At the r2SCAN level, Re13Fe3 (Amm2) (remark: doubtful: it includes the strain energy of another functional's geometry) shows a formation energy per atom of 0.14 eV/atom.